Calculations on SrNiIrCu (R3m) with r2SCAN yield a mean net atomic charge of Sr from Bader analysis of 1.41 e, a mean net atomic charge of Ni from Bader analysis of -0.22 e, a mean net atomic charge of Ir from Bader analysis of -1.03 e and a mean net atomic charge of Cu from Bader analysis of -0.15 e.
Calculations on CsRb2Ga9 (I-4m2) with r2SCAN yield an effective mass of electrons of 0.52 m_0.